Calculated properties

At the DFT-PBEsol level, a neutral vacant Ba site (VBa) (16-fold site) in BaHBr2 (No. 10) (supercell of 32 atoms) (remark: doubtful: the moment doesn't fit the electron count, so bands are partly filled on this k-mesh) shows a theoretical largest energy gap near the Fermi level of 4.565 eV and a theoretical energy separation between the highest filled and lowest empty states of 0.000 eV.
According to hybrid DFT (HSE06), the (101) surface of Ba8Ca (I4/mmm) (11.2 Å film) (remark: doubtful: it includes the strain energy of another functional's geometry) has an E_surf of 0.36 J/m2.
According to WC, Sc incorporated on the Ca sublattice (ScCa) in CaAgZn4 (No. 216) (sublattice concentration 1/4) has an electronic DOS in a window of about ±0.4 eV centered on the Fermi energy of 0.413 states/eV per atom.
At the SevenNet-l3i5 (machine-learned potential) level, Bi incorporated on the Sn sublattice (BiSn) in Sr2Ni4SnAs3 (No. 115) (sublattice concentration 1/4) shows a substitution energy of 0.58 eV.
At the r2SCAN+rVV10+SOC level, CaYCuTe3(010) surface (No. 11) (film 8.4 angstroms in thickness) shows an electron affinity of 3.40 eV.
At the optB88-vdW level, a neutral Fe-on-Co antisite (next to 4 Co, 2 Fe, 2 Mn and 4 Ni) in MnFe2Co3Ni6 (P2/m) (24-atom cell) shows an electronic DOS in a window of about ±0.4 eV centered on the Fermi energy of 1.101 states/eV per atom, a spin polarisation near the Fermi level of -7.36 %, a total spin magnetic moment of the cell of 31.31 μB and a largest single-site spin moment (m_max) of 2.683 μB.
According to r2SCAN+SOC, Ba2In7Al (No. 115) has an electronic DOS in a window of about ±0.4 eV centered on the Fermi energy of 0.271 states/eV per atom.
At the HSE03 level, Ba5Ga5Sn (P-6m2) (remark: doubtful) shows an electronic DOS in a window of about ±0.4 eV centered on the Fermi energy of 0.307 states/eV per atom.
At the DFT (r2SCAN) level, Si2CGe(100) surface (No. 42) (film 3.5 angstroms in thickness) shows an electron affinity of 4.53 eV.
According to hybrid DFT (HSE06), HfZrWTiTe8 (No. 5) has a theoretical E_gap of 0.00 eV.
At the DFT-PBEsol level, Al2InSi3C3N3 (No. 157) shows a V/N of 11.1 Å³ per atom.
At the r2SCAN+rVV10 level, Ta6InSn (No. 200) shows an electronic DOS in a window of about ±0.4 eV centered on the Fermi energy of 1.068 states/eV per atom.
At the DFT-PBEsol level, La2RhPt3Si4 (No. 21) shows an electronic DOS in a window of about ±0.4 eV centered on the Fermi energy of 0.523 states/eV per atom.
According to hybrid DFT (HSE06), TaNb2Mn3(110) surface (No. 123) (film 8.6 angstroms in thickness) has a net magnetic moment μ of 0.50 μ_B/atom.
At the DFT (r2SCAN) level, Li2CdSiTe4 (I-42m) shows a c44 of 13.33 GPa, an isotropic Poisson ratio (VRH) of 0.314, a polycrystalline P-wave velocity of 3.198 km/s, a polycrystalline transverse sound velocity of 1.664 km/s and an elastic Debye temperature θD of 177.3 K.
According to hybrid DFT (HSE06), indium sulfide(010) surface (No. 70) (film 8.0 angstroms in thickness) (remark: doubtful: this method may have relaxed the cell to another structure than the given one) has a theoretical E_gap of 2.30 eV. In the lab, bulk In2S3 (β, I41/amd) shows a band gap of 2.1 eV (indirect).
At the DFT-PBEsol level, Sc3GeTe2(010) surface (No. 15) (film 18.1 angstroms in thickness) shows a work function of 3.70 eV.
At the PET-OMat-S (machine-learned potential) level, TaNb3Pt12 (No. 42) shows a VRH shear modulus G of 95.86 GPa, a Hill Young's modulus EH of 254.9 GPa, a frequency of the highest optical mode at Γ in the computed cell of 199.3 1/cm, a ΔH_mix relative to TaPt3 (Pmmn) and NbPt3 (Pmmn) of -0.357 meV per atom, an isotropic Poisson ratio (VRH) of 0.329 and a polycrystalline P-wave velocity of 4.543 km/s.
According to DFT (r2SCAN), Co substituting for Cu in Cu2Al3 (P-3m1) (1 in 12) (remark: doubtful) has a substitution energy of -1.41 eV.
According to SCAN0, Cu2HfSe3 (No. 11) has a theoretical largest energy gap near the Fermi level of 2.006 eV and a theoretical energy separation between the highest filled and lowest empty states of 2.006 eV.
According to r2SCAN+rVV10, O incorporated on the S sublattice (OS) in RaS2 (No. 15) (sublattice concentration 1/16) has a theoretical largest energy gap near the Fermi level of 1.910 eV and a theoretical energy separation between the highest filled and lowest empty states of 1.910 eV.
According to hybrid DFT (HSE06), Ga3Al2As2Sb3(100) surface (No. 119) (film 4.2 angstroms in thickness) (remark: doubtful: the cells may differ in a second way, such as a distortion that only some of them made, so their differences needn't come from the stated change) has an E_surf of 0.49 J/m2.
At the MS-PBEl level, a neutral vacant In site (VIn) in SrPdIn (No. 157) (27-atom supercell, elemental reference states) (remark: doubtful: it includes the strain energy of another functional's geometry) shows a defect formation energy of 1.29 eV.
According to r2SCAN+SOC, NbCu2 (No. 139) has an electronic DOS in a window of about ±0.2 eV centered on the Fermi energy of 0.709 states/eV per atom and a mean Fermi speed of 5.783 10⁵ m/s.
According to DFT (r2SCAN), a neutral H interstitial in Zr4N3 (C2/m) (42-atom cell) has an electronic DOS in a window of about ±0.4 eV centered on the Fermi energy of 0.359 states/eV per atom.
At the BEEF-vdW level, Nb incorporated on the Cr sublattice (NbCr) in CrIr3 (No. 221) (sublattice concentration 1/8) (remark: doubtful: it includes the strain energy of another functional's geometry) shows a substitution energy of -1.21 eV.
At the DFT (r2SCAN) level, a film with its surfaces parallel to the (110) planes of Sr2MgZn (≈8-Å-thick layer) (remark: doubtful) shows an electronic DOS in a window of about ±0.2 eV centered on the Fermi energy of 1.044 states/eV per atom.
According to r2SCAN+SOC, Sc3Ru2PdIn3(10-10) surface (No. 189) (film 6.6 angstroms in thickness) has a work function of 3.67 eV.
At the optB86b-vdW+SOC level, CmAs(001) surface (No. 225) (film 5.8 angstroms in thickness) (remark: doubtful: it includes the strain energy of another functional's geometry) shows an E_surf of 0.91 J/m2.
At the hybrid DFT (HSE06) level, Mn4Pt2CuAg (No. 21) (remark: not the ground state) shows a V/N of 15.7 Å³ per atom.
According to hybrid DFT (HSE06), HfIr8 (No. 139) has an electronic DOS in a window of about ±0.2 eV centered on the Fermi energy of 0.832 states/eV per atom.
According to MS-PBEl, InGaAl6P4As4 (No. 44) has an E_form of -0.53 eV atom⁻¹.